DFT results

At the BLYP level, a Pb atom occupying a Ga lattice site (PbGa) (site 4 of 4) in Ga4In2P5Sb in #8 (sublattice concentration 1/12) (remark: doubtful: it includes the strain energy of another functional's geometry) shows a substitution energy E_sub of 1.49 eV.
At the r²SCAN level, a Na atom occupying a Ta lattice site (NaTa) in double perovskite strontium aluminum tantalate (sublattice concentration 1/4) (remark: doubtful: it includes the strain energy of another functional's geometry) shows a substitution energy E_sub of 14.17 eV.
At the PBEsol level, a Ni atom occupying a Cu lattice site (NiCu) in CuRh5Ti4 in #123 (sublattice concentration 1/4) shows a substitution energy E_sub of 0.31 eV.
According to PBEsol, a Cu atom occupying a Mg lattice site (CuMg) in Mg2PdZn5 in #139 (sublattice concentration 1/8) (remark: doubtful: the k-mesh, or the interpolation on it, may be too coarse) has a substitution energy E_sub of 0.06 eV.